With r2SCAN, from the optical spectrum, we obtain for S5Sc4SiY2 (C2/m) a Drude plasma energy ħω_p of 4.51 eV. Calculations on Al3Ni2Si (P-4m2) with r2SCAN, from the optical spectrum yield a Drude plasma energy ħω_p of 6.90 eV. Calculations on CaLu3CO3 (Pm-3m) with r2SCAN, from the optical spectrum yield a Drude plasma energy ħω_p of 4.30 eV. With r2SCAN, from the optical spectrum, we obtain for Ba4LaO4 (I4/m) a Drude plasma energy ħω_p of 3.33 eV. Calculations on ScTe6Y (Pmmn) with r2SCAN+rVV10, from the optical spectrum yield a Drude plasma energy ħω_p of 6.05 eV. Calculations on Ba3NaO2 (Pmmn) (wavelength: 633, thickness: 10) with r2SCAN, from the optical spectrum yield a Drude plasma energy ħω_p of 2.11 eV. With PBEsol, from the optical spectrum, we obtain for In3SeS3 (R3m) (wavelength: 555, thickness: 200) a Drude plasma energy ħω_p of 3.42 eV. With r2SCAN, from the optical spectrum, we obtain for Cu5Ge5Li16Te3 (R3m) (wavelength: 633, thickness: 10) a Drude plasma energy ħω_p of 3.18 eV.